Formula; Space group; Theory; Density of states at the Fermi level [per eV per atom]
Zr₂CrSe₄; C2/m; r²SCAN; 0.34
Au₇Ag₅; C2/m; r²SCAN; 0.24
Sn₂CaP₂; R-3m; r2SCAN+rVV10; 0.080
CuIn2Se3S; P1; r2SCAN+rVV10; 0.73
V₃NbC₂P₂; P3m1; r²SCAN; 0.39
Cu₄Lu₃Si₄; Immm; r²SCAN; 0.20
Zn₂Au₃Ca₃; Cmcm; r²SCAN; 0.44
Fe₂Sc₂B₂C; C2/m; r²SCAN; 0.40
Ru₃V₂Nb; Pmma; r²SCAN; 0.41
Pt₆PdSb; P4/mmm; r²SCAN; 1.15
CoWP₂; P6₃/mmc; r²SCAN; 0.47
FePt9In2; P4/mmm; r²SCAN; 0.65
Hf2WNi; P4/mmm; r²SCAN; 0.78
Ag₅RbSe₃; P4/nbm; r²SCAN; 0.055
Zr₅HfN₅; C2/m; r²SCAN; 0.40
Ga₃Zn₂Mg₂; C2/m; r²SCAN; 0.32
La12Ni6In; Im-3; r²SCAN; 0.98
Pd₈ScSb₂; Immm; r²SCAN; 0.33
Y₆GeSi₂S₃; C2/m; r²SCAN; 0.19
Pt₅RhTi₆; C2/m; r²SCAN; 0.61
La2Au6Ge3; P-62m; r²SCAN; 0.43
Mn₄Nb₉Ge; I4/mcm; r²SCAN; 0.71
Ni₄CaGe₂; P4₂/mnm; r²SCAN; 0.61
Pd6SnSbTe; I4mm; r²SCAN; 0.30
MnNi2Pt8; C2/m; r²SCAN; 0.80
RuHf₆Te₂; P-62m; r²SCAN; 0.50
Bi₂PtTi₄; I4/mcm; r²SCAN; 0.54
In₄NiBa; Pmma; r²SCAN; 0.34
Rh₂Ba₂Sb; C2/c; r2SCAN+rVV10; 0.20
RhTi₂; Cmcm; r²SCAN; 0.77
RuIr2; P-3m1; r²SCAN; 0.89
AlB; R3m; r²SCAN; 0.17